DFT results

According to r2SCAN on r2SCAN+rVV10 geometries, a surface Pt atom (bonded to 9 Pt, and to O of the adsorbate; 0.1 Å above the adsorbate-free surface's top heavy atom) beside the adsorbed product of the step AlMe2(OiPr) → AlMe(OiPr)* + Me* on bare Pt(111) slab (adsorbate coverage of 0.94 per nm²) (remark: the program warned about the relaxation's electronic state; the product may have lower forms) has a ground-state partial charge on Pt from Bader analysis of 0.12 e and a Q_Bader of Pt (final state, incl. core-hole charge) of 0.14 e.